Within DFT (PBEsol), rhombohedral Mg4Zn3O7 (R3m) (+1% biaxial strain parallel to (0001)) is found to have a (0001) out-of-plane strain of -0.584 %.
rhombohedral Li2ZrWO6 (R3) (-4.5% biaxial strain parallel to (0001)) was studied in DFT (PBE), where its (0001) out-of-plane strain equals 3.042 %.
rhombohedral SnSi4Ge5 (R3m) (-2.25% biaxial strain parallel to (0001)) was studied in DFT (PBEsol), where its (0001) out-of-plane strain equals 1.159 %.
rhombohedral barium titanate (+1.6% biaxial strain parallel to (0001)) was studied in DFT (PBE), where its (0001) out-of-plane strain equals -0.351 %.